Crystal; Method; Result
carbon diffusion via Si¹⁺–Si¹⁺–O in model D of the Si(110)/SiO2 interface (entry 20, d(Si–Si) = 2.33 Å, ∠Si–O–Si = 130°) at an applied strain of -5.0%; PET-MAD (a learned potential); "E_form vs. the atom in crystalline Si 1.77 eV; migration barrier height ΔEm 2.14 eV"
B-doped a-Ti0.50(Si,Ge)0.50/Si0.5Ge0.5 contact (sample 2, dopant on Ge site 3 in plane 4, with 1 Ge and 3 Si neighbors); r²SCAN (VASP, relaxed); "dopant segregation energy referenced to the bulk -0.449 eV; change in n-type Schottky barrier height 0.655 eV; dopant-induced volume change -13.8 Å³"
a (10-11) grain boundary in Ru with C in hole 1 and C for its roomy atom; PET-MAD (a learned potential); "E_seg per defect -0.166 eV; grain boundary energy per unit area -0.00544 J/m^2; grain boundary excess volume 1.18 angstrom"
P-doped a-Ti0.50(Si,Ge)0.50/Si0.5Ge0.5 contact (sample 9, dopant on Ge site 3 in plane 5, with 3 Ge and 1 Si neighbors); PET-MAD (a learned potential, unrelaxed); dopant segregation energy referenced to the bulk 0.0427 eV
Se for Si in the film (site 15, with 7 Ti and 1 Si as neighbours) at a contact of amorphous Ti0.50Si0.50 on Si, wide sample 6; PET-MAD (a learned potential, unrelaxed); dopant segregation energy referenced to the bulk -1.88 eV
AlF insertion into H3Sn-SbH2; ωB97M-V (PySCF); "insertion activation energy ΔE‡ 95.97 kJ/mol; reaction energy E_rxn -66.60 kJ/mol"
oxygen on Ru(0001), after 3 L of O2 at 300 K; kinetic Monte Carlo on r²SCAN (VASP); oxygen coverage 0.092 ML
a (21-30) grain boundary in Ru with S for its tight atom; PET-MAD (a learned potential); "E_seg per defect -1.65 eV; grain boundary excess volume 0.548 angstrom"
Mo Σ3(111) GB + O (interstitial, site 1); LDA (SIESTA, on a learned potential's structure, single-ζ); area-specific resistance 0.8231 fΩ m²
Si hopping along Si¹⁺-O-Si⁴⁺ at a Si(110)/SiO2 interface, model A (across 28: Si-O-Si 150°); PET-MAD (a learned potential); "E_form vs. the atom in crystalline Si 2.18 eV; energy difference for the hop (final minus initial) 0.527 eV"
Σ5(210) grain boundary in Co with B in hole 1 and H in hole 2 and B in hole 3; LDA (SIESTA, relaxed, single-ζ); area-specific resistance 1.134 fΩ m²
As substituting for Si in plane 5 (site 3, 4 Si neighbors) at the a-Ti0.50Si0.50/Si interface, wide sample 2; HSE06+SOC; "dopant segregation energy referenced to the bulk -0.223 eV; change in n-type Schottky barrier height -0.399 eV"
oxygen on Tl(0001); PET-MAD (a learned potential); "oxygen adsorption energy (θ = 1/4 ML) -2.48 eV; oxygen adsorption energy for the coverage step from 1/4 to 1/2 ML -2.56 eV; adsorption energy of oxygen on increasing the coverage from 1/2 to 1 ML -1.15 eV; vertical vibrational frequency of oxygen at a coverage of 1/4 monolayer 172 cm⁻¹"
oxygen adlayer on a Fe(110) slab at -3.5% strain with the second metal layer replaced by Ni; r²SCAN (VASP); "oxygen adsorption energy (θ = 1/4 ML) -3.44 eV; oxygen adsorption energy for the coverage step from 1/4 to 1/2 ML -1.83 eV; adsorption energy of oxygen on increasing the coverage from 1/2 to 1 ML -1.03 eV; vertical vibrational frequency of oxygen at a coverage of 1/4 monolayer 493 cm⁻¹"
Σ27(115) copper grain boundary with sulfur segregated to interstitial position 1 in a cell 3 times the base size; r²SCAN; "E_seg per defect -0.795 eV; grain boundary energy per unit area 0.55 J/m^2; grain boundary excess volume 0.570 angstrom; area-specific resistance 0.4097 fΩ m²"
Sb diffusion step along O-Si⁴⁺-O in a-SiO2 (model A, site 53, θ(Si-O-Si) = 132°, 145°); HSE06; "E_form vs. the atom in crystalline Si 1.93 eV; energy difference for the hop (final minus initial) 0.839 eV; migration barrier height ΔEm 1.27 eV"
Σ19(116) W grain boundary with Cl at interstitial sites 1 and 3; PET-MAD (a learned potential); "E_seg per defect -3.88 eV; grain boundary energy per unit area -1.58 J/m^2; grain boundary excess volume 1.20 angstrom"
single O hop via Si⁰-Si²⁺-O (Si(001)/SiO2 interface, model B, entry #31, r(Si-Si) = 2.34 Å, θ(Si-O-Si) = 143°, strain ε = +4.0%); HSE06; "energy difference for the hop (final minus initial) 4.97 eV; migration barrier height ΔEm 5.47 eV"
a Σ19(116) grain boundary in Cu with C in hole 1 and C in hole 2 and C for its roomy atom; r²SCAN (CP2K, on a learned potential's structure); area-specific resistance 0.4343 fΩ m²
SnH(SiH3) insertion into H3Sn-NH2; ωB97M-V (Psi4, def2-TZVPD); "complex binding energy 104.33 kJ/mol; insertion activation energy ΔE‡ -38.45 kJ/mol; reaction energy E_rxn -135.80 kJ/mol"
a Σ11(113) grain boundary in Cu with its roomy atom taken out, in a 2-fold cell; PET-MAD (a learned potential); "E_seg per defect 0.0953 eV; grain boundary energy per unit area 1.32 J/m^2; grain boundary excess volume 0.603 angstrom"
a Σ3(111) grain boundary in Mo with S for its roomy atom; PET-MAD (a learned potential); "E_seg per defect -2.27 eV; grain boundary excess volume 0.889 angstrom"
Si-site Ga at the junction of amorphous Ti0.50(Si,Ge)0.50 with Si0.5Ge0.5 (sample no. 13, layer 1, site no. 1, local environment: 2 Ge, 2 Si); a tunnelling model on HSE06+SOC; log₁₀(ρc in Ω·cm²) -8.94
atomic oxygen on the Pt monolayer supported on V/Al(111); PET-MAD (a learned potential); "oxygen adsorption energy (θ = 1/4 ML) -0.78 eV; oxygen adsorption energy for the coverage step from 1/4 to 1/2 ML -0.408 eV; adsorption energy of oxygen on increasing the coverage from 1/2 to 1 ML 0.759 eV; vertical vibrational frequency of oxygen at a coverage of 1/4 monolayer 372 cm⁻¹"